Formula & System & Theory & Stretched Mo-C bond length in the TS geometry (bond breaking) [Å] & Transition-state imaginary-mode wavenumber with immobile slab atoms, sign dropped [1/cm] & Bader charge on the adsorbate in the transition state (net) [e] & ZPE correction to the forward barrier [eV] \\
\hline
reaction Mo(CH2CHCH2)Cp(CO)2* → MoCp(CO)2* + CH2CHCH2* on Mo(110) precovered with 4.6 O per nm² & 1.75 nm² cell & rev-vdW-DF2 & 3.13 & 92 & -2.44 & 0.00 \\